First-principles data

- rutile TiO2 (space group P42/mnm), interstitial B: r²SCAN with HSE06 band edges (remark: a lower state may be missing; a further charge may be stable) maximum stable charge state, q<sub>max</sub> 3 e, lower limit of the stable charge states 1 e
- amorphous Si3N4 with 4.3 NH2 and 4.3 NH per nm², reaction N-H* + Ru(EtCp)(dmpd) → N-Ru(dmpd)* + EtCpH (Ru(EtCp)(dmpd) = (2,4-dimethylpentadienyl)(ethylcyclopentadienyl)ruthenium) at a full inhibitor layer of acetic acid (bound by AcOH + NH2* → C2H3O2* + NH3; 4.3 per nm²), less one molecule per cell,, 1.16 nm² cell: rev-vdW-DF2//r²SCAN+rVV10 (remark: not checked against measurements; a spectator ligand has slipped on or left its metal; its edge-sharing tetrahedra may be unusually reactive; one patch of a glass that a learned potential made; the slab has a lower form) E<sub>TS</sub> − E(separated reactants) 2.17 eV, ΔE‡ (from the adsorbed state) 3.08 eV, change in transition-state energy on inhibition, inhibited minus uninhibited, most favourable site on each surface 1.00 eV, ΔE<sub>r</sub> for forming the adsorbed products from the non-interacting reactants 1.70 eV
- the gas-phase ion-pair formation e⁻ + GeHMe → GeH⁺ + CH3⁻ + e⁻: B2GP-PLYP-D3(BJ)//ωB97X-D3(BJ) (remark: not checked against measurements) 0 K thermochemical limit for the reaction 10.43 eV
- free-standing (100) slab of tetragonal (P42/nmc) HfO<sub>2</sub> with 8 cation layers, indexed on a 3.6 × 3.6 × 5.2 Å cell, with 2 × (O replaced by 2 F) on each face per 37 Å² cell: one-shot HSE06 on r²SCAN+rVV10 orbitals and geometries (remark: this method missed its lab check; it may have no barrier to the lower form; only metastable; the k-mesh can miss a band edge) E<sub>vac</sub> − E<sub>VBM</sub>(bulk) averaged over both surfaces 10.68 eV
- Hf3Al3C5 (space group P63/mmc): r²SCAN unit-cell parameter a 3.318 angstrom, unit cell dimension c 27.402 angstrom
- α-cristobalite SiO<sub>2</sub>(101) surface with 4.9 single silanol groups per nm², C atom (in C3H10N, which has no bond to the surface; bonded to 3 H and N) of reacted HNEtMe (turned into C3H10N (with H from the slab, with no bond to the surface)), coverage 0.61 per nm²: PBEsol ΔSCF on r²SCAN+rVV10 geometries (remark: not checked against measurements; other products may be lower) core-level C 1s binding-energy shift (relative to C bonded to 3 H and N in gaseous HNEtMe) 1.06 eV
- ferroelectric LiNbO<sub>3</sub> (space group R3c, No. 161), P-for-O substitution (P<sub>O</sub>): DD-RSH-CAM d<sub>NN</sub>(P–O) at q = +5 1.50 angstrom, off-centre displacement of the P atom at charge +5 1.46 angstrom, d<sub>NN</sub>(P–O) at q = +3 1.60 angstrom, off-centre displacement of the P atom at charge +3 1.42 angstrom, d<sub>NN</sub>(P–Nb) at q = -1 2.25 angstrom, off-centre displacement of the P atom at charge -1 0.40 angstrom
- TiO<sub>2</sub> in the rutile structure with Hf occupying 3 of the Ti sites in 8 formula units, one quasi-random cell, stress-free, space group Imm2: r²SCAN+rVV10 (remark: not checked against measurements) average bond length d<sub>av</sub> of Ti 1.954 angstrom, length of the shortest bond to any titanium atom 1.869 angstrom, ECN of Ti 5.6, maximum displacement of titanium atoms from their ideal sites 0.19 angstrom, average bond length d<sub>av</sub> of Hf 2.065 angstrom, length of the shortest bond to any hafnium atom 2.049 angstrom
- Al<sub>3</sub>Sc (space group Pm-3m, No. 221), Nb-for-Sc substitution (Nb<sub>Sc</sub>): GGA-PBEsol (remark: not checked against measurements) E<sub>f</sub> − E<sub>f</sub>,min for Nb sites, Al-rich limit bounded by zero native defect formation energy 0.00 eV, E<sub>f</sub> − E<sub>f</sub>,min for Nb sites, Sc-rich limit bounded by zero native defect formation energy 0.56 eV, defect formation energy relative to the lowest-energy Nb site, with chemical potentials halfway between their extremes 0.00 eV
- bare TiN(100), adsorbed product of the step Ru(dmbd)(CO)3 → Ru(dmbd)(CO)2* + CO* (dmbd = 2,3-dimethylbutadiene), coverage 0.86 per nm²: r²SCAN on r²SCAN+rVV10 geometries (remark: the product may have lower forms) Φ (with adsorbate) 3.60 eV
- reaction MoCp(CO)3* → MoCp(CO)2* + CO* on Mo(110): harmonic transition-state theory on rev-vdW-DF2 (remark: this method missed its lab check on barriers) log10 of the rate constant of the forward reaction in s⁻¹ at 200 °C 8.3, log10 of the rate constant of the forward reaction in s⁻¹ at 300 °C 9.2, log10 of the rate constant of the forward reaction in s⁻¹ at 400 °C 9.8, log10 of the reverse rate constant in s⁻¹ at 300 °C, per site at unit coverages 8.6
- Pca2_1 ZrO<sub>2</sub> (001) slab in vacuum (6 cation layers), polar axis c, 1×2 cell, with 2 × (OH⁻ added on the positive face and H⁺ added on the negative face), doped with 1 Si for Zr per 53 Å² cell, dopants in the outermost cation layer at the polarization's positive face: r²SCAN+rVV10 (remark: not checked against measurements) energy to dissolve Si, consuming low cristobalite and producing monoclinic ZrO<sub>2</sub> 0.035 eV per Si
- bare Ru(0001) slab, reaction Ru(chd)(CO)3 → C9H7O3Ru* + H* (by C-H scission; Ru(chd)(CO)3 = tricarbonyl(1,3-cyclohexadiene)ruthenium) at a full inhibitor layer of ethanol (bound by EtOH → C2H5O* + ½ H2; 5.7 per nm²), less one molecule per cell,, 1.57 nm² cell, gas at 10 Pa: transition-state theory on optB88-vdW//r²SCAN+rVV10 (remark: not checked against measurements; an unconfirmed saddle; the inhibitors move aside, over an unknown barrier; with estimated vibrations) activation energy of the reaction from the adsorbed state, from the local Arrhenius slope at 250 °C 1.07 eV, log10 of the rate constant from the adsorbed state in s⁻¹ at 250 °C -0.1, log10 of the rate constant of the reverse reaction in s⁻¹ at 250 °C 5.3, decadic logarithm of the reaction probability per incident molecule at 250 °C -10.8
- InGaZnO<sub>4</sub> (amorphous, low density, 5.24 g/cm³), O atom (bonded to 2 Ga and 1 Zn; 2.16 Å from the defect) at interstitial H (charge +1; as a hydroxyl; nearest metals Ga at 2.4 Å, Ga at 2.5 Å, Ga at 2.5 Å, Ga at 2.6 Å and Zn at 2.8 Å): LAK on r²SCAN geometries (remark: such values missed their lab check; a learned potential made the glass) ¹⁷O quadrupole coupling C_Q (eQV_zz/h) 4.50 MHz
- clean (10-10) surface of AlN, C atom (in C2H3O2; bonded to 2 O and C) of reacted acetic acid (split into C2H3O2 (on Al) and H (on N)), coverage 1.08 per nm²: r²SCAN on r²SCAN+rVV10 geometries (remark: other products may be lower) initial-state Bader charge of C (no core hole) 1.63 e
- perovskite BaTiO3 with 1 Y for Ti and 1 Ta for Ti in 8 formula units, lowest arrangement found, stress-free, space group Cm, pseudocubic axes a ≤ b ≤ c: r²SCAN+rVV10 (remark: not checked against measurements; includes local shifts around the defects) mean Ti polar displacement along the a axis 0.092 angstrom, site-averaged Ti polar displacement δ<sub>b</sub> 0.092 angstrom, average polar shift of Ti in the c direction 0.191 angstrom